First-principles data

Mo3B (#63) by PET-OMat-S (machine-learned potential) -> K0 264 GPa
Ca2SO (#123) by PBEsol -> K0 76 GPa
Ta3CrVC5 (#160) by PET-OMat-S (machine-learned potential) -> K0 275 GPa
TaNbO4 (I41md) by PET-OMat-S (machine-learned potential) -> K0 236 GPa
1T-TaSe2 (P-3m1) by rVV10 -> K0 43 GPa [expt.: TaSe2 (phase not stated): bulk modulus = 44 GPa]
rock-salt indium mononitride by r2SCAN+SOC -> K0 186 GPa [expt.: bulk modulus = 170 GPa (rocksalt)]
ordered TiS1.5Se0.5 (#156) by GFN1-xTB (tight binding) (remark: doubtful: it relaxed to a cell whose proportions differ from the given one's by over 8%) -> K0 47 GPa
Zr2CO (#74) by SevenNet-0 (machine-learned potential) -> K0 221 GPa
2H-WTe2 (P63/mmc) by r2SCAN+rVV10 -> K0 40 GPa
Pt (platinum) (#225) by PBE -> K0 250 GPa [expt.: bulk modulus = 282.7 GPa (fcc, 300 K)]
Pb3Zn2S4Se (#160) by MACE-MPA-0 (machine-learned potential) -> K0 42 GPa
ordered PbS0.5Se0.5 (#12) by MACE-MPA-0 (machine-learned potential) -> K0 46 GPa
ordered Cd0.5Zn0.5S0.5Se0.5 (#25) by MACE-MPA-0 (machine-learned potential) -> K0 52 GPa
Ge4SnC3 (#156) by PET-OMat-S (machine-learned potential) -> K0 91 GPa
Sc4AlGaN6 (C2/m) by SevenNet-l3i5 (machine-learned potential) -> K0 199 GPa
NbMo2 (Fmmm) by vdW-DF-cx -> K0 249 GPa